DFT results

1. Sc2Se3 (R-3c): AM05 CBM effective mass 1.08 m_0
2. tetragonal CsK$_2$AsO$_4$ (I$\bar{4}$2m, tetragonal): r2SCAN CBM effective mass 0.44 m_0
3. CaSeO4 (I41/amd): vdW-DF-cx CBM effective mass 0.55 m_0
4. rhombohedral Cd$_3$Zn$_2$S$_3$Se$_2$ (R3m, rhombohedral): PBEsol CBM effective mass 0.10 m_0
5. tetragonal calcium silicon nitride (CaSiN$_2$) (I$\bar{4}$2d, tetragonal): r2SCAN CBM effective mass 1.33 m_0
6. Ca2HgZnTe4 (R3m): r²SCAN+D4 CBM effective mass 0.12 m_0
7. rhombohedral PbB$_2$SnO$_6$ (R$\bar{3}$, rhombohedral): PBEsol CBM effective mass 0.50 m_0
8. tetragonal NaAgS (P4/nmm, tetragonal): r2SCAN CBM effective mass 0.18 m_0